Calculated properties

Within r²SCAN, an O atom (bonded to 2 Ga; 2.85 Å from the defect) at interstitial H (charge -1; as H on metal; nearest metals Ga at 1.5 Å, Ga at 2.0 Å, Ga at 3.2 Å, Zn at 3.3 Å and Ga at 3.6 Å) in a-GaZnO (Ga:Zn = 5:1) (remark: not checked against measurements; a learned potential made the glass; usually not the lowest form at this charge; includes a lasting rearrangement of the glass; without the cell's charged background, about 0.2 eV higher per unit of positive charge; with the core hole its sign may differ) is found to have an initial-state O 1s core-level shift (CLS) from the mean O binding energy in the defect-free film of -0.84 eV and an O 1s BE shift (initial state only, same atom, defective minus pristine) of 0.07 eV. Within HSE06, the Si_{Hf}–N_{O} center in polar orthorhombic hafnium oxide (space group Pca21) (energetically preferred configuration in each charge state) (remark: not checked against measurements) is found to have a transition level (3+/+) above E_v of 2.18 eV, a pressure coefficient of the (+3/+1) transition level relative to the valence band maximum of 12 meV/GPa and a rate of change with pressure of E_C − E_T for the (+3/+1) level of -3 meV/GPa. Within LDA, wurtzite Al0.75Sc0.25N containing 8.33 at.% lanthanum relative to total cations ((0001) layer under equibiaxial strain of -1%, one Al32Sc12La4N48 special quasi-random cell, domain-wall-free polarity inversion through the h-BN-like layered structure) (remark: not checked against measurements) is found to have a relative energy of the reversed state (initial state = 0, dopants not redistributed) of 21.6 meV per formula unit and a switched charge density along c divided by two (P_s) of 116.2 μC/cm2. Within r2SCAN+rVV10, AlN (wurtzite, P6_3mc) ((0001) thin film under -2% biaxial strain) is found to have an average volume per cation of 20.13 Å^3, a ratio of lattice constants c/a of 1.652, a ⟨u⟩ of 0.3762 and an average biaxial film stress σ_f (compressive negative) of -10.6 GPa. antipolar orthorhombic (Pbca) HfO2 with Sn on 6.25% of the cation sites and uncompensated vacancies on 3.12% of the O sites (stress-free, one quasi-random Hf30Sn2O62 cell) was studied in HSE06 on r2SCAN+rVV10 geometries (remark: not checked against measurements), where its highest occupied level relative to that of the polar Pca2_1 phase, aligned at the anions equals -0.06 eV and its conduction band minimum relative to that of the polar Pca21 phase (aligned at the anions) equals 0.08 eV. An O atom (neighbours Ga at 1.84 Å (which has 4 O), Ga at 1.87 Å (4 O), Zn at 2.01 Å (5 O)) in amorphous In-Ga-Zn-O (In:Ga:Zn = 1:3:6) (no defects, quench #1, broadening = 1 eV, energy calibrated to expt. ZnO peak) was studied in LAK with a full core hole on r2SCAN geometries (remark: not checked against measurements; a learned potential made the glass), where its σ_peak (O K-edge absorption, 1st of 4 peaks) equals 0.85 Mb, its O K-edge XANES peak height (absolute cross section, 2nd of 4 peaks) equals 0.97 Mb, its O K-edge XANES peak cross-section (peak 3 of 4) equals 0.70 Mb and its maximum cross-section of the 4th of 4 peaks in the O K-edge absorption spectrum equals 0.43 Mb. Within HSE06 (partly with r2SCAN force constants) + T-matrix and Boltzmann transport, F_{As} in zincblende aluminum arsenide (off-centre F configuration, q = +2, n_def = 1 × 10^20 cm^-3, phonon–electron scattering omitted) (remark: the same calculation in r2SCAN missed its lab check on dopants that give free carriers) is found to have a lattice thermal conductivity κ_L at 300 K in the mass-only approximation for defect scattering of 61.1 W m⁻¹ K⁻¹. Within r2SCAN+rVV10, single Y atom on a suspended 1T-PtSe2 monolayer containing a single Pt vacancy (remark: not checked against measurements; may not be converged; the atom pulls one of the sheet's from its place; a trap on the path costs more to leave; leaving the opening costs more) is found to have a through-sheet diffusion barrier from above, starting at the landing site of 3.96 eV and a crossing barrier from the lower face to the upper face, with the landed adatom as initial state of 1.32 eV. Within r2SCAN+rVV10, the band of the O-H stretch of hydrogen-bonded OH bonded to Si (the higher in wavenumber of 2 such; 2 modes per cell) at the reacting site after the step O-SiHCl2* + H2O → O-SiHCl(OH)* + HCl (earlier: SiHCl3 binds at O-H and loses Cl as HCl) on amorphous SiO2 with 4.1 OH per nm² (1.5 nm² cell) (remark: such values missed their lab check in r2SCAN+rVV10; one small patch, and a learned potential made the glass; the product may have lower forms) is found to have a harmonic wavenumber of the lowest mode in the band of 3462 cm⁻¹ and a harmonic vibrational frequency of the band's highest mode of 3475 cm⁻¹. the gas-phase silylation SnCl4 + Si2H6 → Sn(SiH3)Cl3 + SiH3Cl was studied in ωB97M-V//ωB97X-D3(BJ) (remark: not checked against measurements), where its ΔH_rxn at 298 K equals -60.3 kJ/mol, its reaction Gibbs free energy (T = 100 °C, p = 1 bar) equals -65.9 kJ/mol, its reaction Gibbs free energy (T = 200 °C, p = 1 bar) equals -66.7 kJ/mol, its reaction Gibbs free energy (T = 300 °C, p = 1 bar) equals -67.3 kJ/mol and its reaction Gibbs free energy (T = 400 °C, p = 1 bar) equals -67.8 kJ/mol. Ge_{In} in rhombohedral indium gallium zinc oxide (ZnInGaO4) (space group R3m) was studied in HSE06 + a hydrogenic model with r2SCAN's band mass (remark: the host's gap may be too narrow; this method missed its lab check), where its donor level (+/0) above E_v equals 3.01 eV and its donor level (+/0) below E_c equals 0.03 eV. Within rev-vdW-DF2, CH2C(O)CHC(C)O on Mo(111) is found to have an adsorbate net charge from Bader charge analysis of -2.63 e, a work function shift on adsorption at 1 adsorbate per 1.2 nm² of 0.04 eV and a wavenumber of the stiffest harmonic adsorbate mode of 2981 cm⁻¹. the aqueous cleavage of the Si-O bond of Si(OPO(OH)2)(OSiH3)2-OSiH3 (a cluster model of SiO2) by HF2⁻ (3 further explicit waters, etchant at 1 mol/L, associative path) was studied in ωB97M-V/SMD//B3LYP-D4 (remark: this method missed its lab check; the change with temperature is unreliable), where its effective activation Gibbs energy at 80 °C (maximum rise above the lowest preceding minimum, reactants included) equals 28.7 kJ/mol and its log10 of the reaction rate per bond in 1/s from the Eyring equation at 80 °C with 1 M etchant equals 8.6. The O_{i}–N_{Si} center in diamond cubic silicon (charge 0, C1 symmetry, atom: the defect's N, with 3 Si as neighbours) was studied in r²SCAN, where its largest principal self-force constant with all other atoms frozen equals 24.6 eV/Å², its on-site IFC (intermediate axis, other atoms fixed) equals 18.9 eV/Å² and its self-force constant along the softest principal axis with the rest of the lattice frozen equals 5.50 eV/Å². Within PBEsol ΔSCF on r2SCAN+rVV10 geometries, a C atom (bonded to 2 H, C and Al, and to Cu of the surface) of intact adsorbed AlEt3 on bare Cu(111) (coverage 1.14 per nm²) (remark: not checked against measurements) is found to have a core-level C 1s binding-energy shift (relative to C bonded to 2 H, C and Al in gaseous AlEt3, after adding the adsorbate-free surface's work function) of -0.83 eV. O-site Sn in free-standing SnO single layer was studied in rev-vdW-DF2 (remark: such values missed their lab check), where its double acceptor level (-/2-) above E_v equals 2.54 eV, its double acceptor level (-/2-) below E_c equals 0.51 eV and its ε(-1/-2) − E_vac equals -3.05 eV. Within RPBE//rev-vdW-DF2, Mo(C6H6)2 on Si-terminated h-MoSi2(10-11) (remark: the same calculation in rev-vdW-DF2 missed its lab check) is found to have an E_ad (negative = bound) of -0.24 eV and an energy of formation from Mo(s), CH4(g) and H2(g) of 15.61 eV. Within CCSD(T)//ωB97X-D3(BJ), the gas-phase dissociative ionization e⁻ + SnH2(PMe3) → SnH(PMe3) + H⁺ + 2 e⁻ (remark: not checked against measurements) is found to have a thermodynamic threshold energy at 0 K of 16.30 eV. Within RPBE, a 6-atom Rh cluster on W(110) (lowest form found, unreacted with the surface) (remark: the same calculation in r2SCAN+rVV10 missed its lab check) is found to have an island binding energy per atom with respect to well-separated adatoms (> 0 if bound) of 0.10 eV, an energy required to detach a single atom from the cluster onto the bare surface as an isolated adatom of 0.09 eV, an energy per atom relative to the bulk metal of -0.87 eV, a per-atom atomization energy of the supported cluster, to free atoms and the bare surface of 5.86 eV, a dissociation energy into adsorbed 4-atom and 2-atom clusters of 0.30 eV and a dissociation energy into adsorbed 3-atom and 3-atom clusters of 0.36 eV. Within r2SCAN+rVV10, SF6 on the clean Ti-terminated TiN(111) surface (molecular adsorbate, areal density 1.08 nm⁻²) (remark: this method missed its lab check; the slab's magnetism is unchecked; the slab's magnetism is probably much exaggerated; at best metastable, as a reacted form is lower in r2SCAN+rVV10) is found to have an energy of adsorption, negative when adsorption is favorable of -0.22 eV. Within B2GP-PLYP-D3(BJ)//ωB97X-D3(BJ), the gas-phase ion-pair formation e⁻ + Ru(allyl)I(CO)2 → Ru(allyl)I(CO)⁻ + CO⁺ + e⁻ (remark: not checked against measurements) is found to have a thermodynamic threshold energy at 0 K of 13.54 eV. a polar Pca2_1 Hf0.5Zr0.5O2(001) slab between the V faces of two VN(111) electrodes shorted together (8-cation-layer ordered-alloy film, NaCl-type VN coherently strained to it, single domain, atomically abrupt interfaces, cubic fluorite as the polarization reference) was studied in LDA on r2SCAN+rVV10 geometries (remark: the same calculation in HSE06 missed its lab check), where its electron barrier Φ_e at the interface with negative bound polarization charge equals 1.01 eV, its Schottky barrier for electrons Φ_Bn (P toward the contact) equals 1.32 eV, its hole SBH at the interface on the tail side of the polarization vector equals 2.99 eV and its hole barrier height for polarization directed toward the interface equals 2.68 eV. the gas-phase reaction Fe(triaz)2 → Fe(triaz) + triaz (triaz: 1,3-diisopropyltriazenido) was studied in a collision-limit estimate on r2SCAN-D4//PBE0-D3(BJ) (remark: not checked against measurements; a ground state's spin is unsure), where its upper-limit estimate of log10(k_∞ / s⁻¹) at T = 200 °C equals -22.5, its upper-limit estimate of log10(k_∞ / s⁻¹) at T = 300 °C equals -15.0 and its upper-limit estimate of log10(k_∞ / s⁻¹) at T = 400 °C equals -9.8. a dangling bond on an As atom bonded to two Ga and one Al, close to the interface of As-terminated GaAs(001) with Al2O3 (1.0 Å into the GaAs from interface 2, the lower As-terminated (001) face of GaAs against Al2O3, total charge +1, reaction: among the atoms of As-H + H in a bond of the channel, a step that breaks As-Al and As-H and forms As-H and Ga-As) was studied in r2SCAN + transition-state theory with a kT/h prefactor (remark: one path at one site in one model; a more direct path may be much lower; not checked against measurements), where its log10 of the zero-point-energy-corrected forward reaction frequency in Hz (s⁻¹) at 125 °C equals 6.0, its log10 of the zero-point-energy-corrected forward reaction frequency in Hz (s⁻¹) at 400 °C equals 9.1, its log10 of the backward rate constant in s⁻¹, including ZPE correction, at 125 °C equals -6.3 and its log10 of the backward rate constant in s⁻¹, including ZPE correction, at 400 °C equals 1.8.